DFT results

According to HSE06, a sheet of InS (P63/mmc) (3 layers) has an ionization potential of 6.46 eV.
At the HSE06@PBE level, a sheet of W2S3Se (Pm) (1 layer) (remark: doubtful) shows an ionization potential of 5.92 eV.
At the PBEsol level, a two-dimensional structure of InSbSTe2 (remark: doubtful) shows an ionization potential of 5.70 eV.
At the HSE06 level, the (010) surface plane of H-lanthanum orthoborate (P21/m, no. 11) (t_film = 10.3 Å) shows an ionization potential of 7.49 eV.
At the PBE0@PBE level, a two-dimensional structure of BiSbSeTe2 (R3m, no. 160) (2 monolayers) (remark: doubtful) shows an ionization potential of 5.28 eV.
According to r2SCAN+rVV10, a two-dimensional structure of 2H-plumbous iodide (1-layer-thick film) has an ionization potential of 6.62 eV.
According to HSE06@PBE, the (010) surface plane of AlBN2 (Cm, no. 8) (t_film = 4.1 Å) has an ionization potential of 5.76 eV.
Measurements on BiOBr (P4/nmm) find an ionisation energy of 5.94 eV (as-prepared powder, UPS). At the optB86b-vdW level, a sheet of tetragonal BiOBr (P4/nmm) (1 layer) shows an ionization potential of 7.40 eV.
At the PBE level, the (100) surface of Si3C2Ge (Imm2) (9.4 Å film) shows an ionization potential of 5.40 eV.
At the PBE+D3 level, the (11-20) surface of Zn2SeTe (R3m) (6.2 Å film) shows an ionization potential of 5.31 eV.
According to r2SCAN, the (10-10) surface plane of ScInF6 (R-3, no. 148) (t_film = 4.9 Å) (remark: doubtful: the cells may differ in a second way, such as a distortion that only some of them made, so their differences needn't come from the stated change) has an ionization potential of 10.02 eV.
According to LAK, the (001) surface plane of strontianite (strontium carbonate) (t_film = 12.6 Å) has an ionization potential of 4.82 eV.
At the PBEsol level, the (001) surface of HfTiO4 (P2/c) (7.6 Å film) shows an ionization potential of 6.11 eV.
At the HSE06@PBE level, the (11-20) surface plane of HgZnS2 (R3m, no. 160) (t_film = 5.9 Å) shows an ionization potential of 6.55 eV.
According to HSE06@PBE, the (010) surface plane of InGa2AlP4 (Cm, no. 8) (t_film = 7.8 Å) has an ionization potential of 5.95 eV.
At the PBEsol level, the (100) surface of CdHgZnTe3 (Imm2) (9.0 Å film) shows an ionization potential of 5.06 eV.